We ran DD-PBE0 on HSE06 geometries on Mn on Al's site in wurtzite AlN (P63mc) (charge +2, spin 1, about C3v symmetry, nucleus: Al with 4 N at 1.87 to 1.97 Å, 3.12 Å from the atom with the most spin, mean of 3 alike) and found that its ²⁷Al quadrupolar coupling constant is 8.34 MHz and its net unpaired spin inside the atomic Voronoi polyhedron is 0.006 electrons.
We ran DD-PBE0 on HSE06 geometries on a fluorine-for-oxygen substitution adjacent to a calcium-for-aluminum substitution in alpha-Al2O3 (charge +1, spin 1/2, about C1 symmetry, nucleus: Al with 6 O at 1.80 to 2.17 Å, 2.17 Å from the atom with the most spin) and found that its ²⁷Al quadrupolar coupling constant is -6.74 MHz and its net unpaired spin inside the atomic Voronoi polyhedron is -0.008 electrons.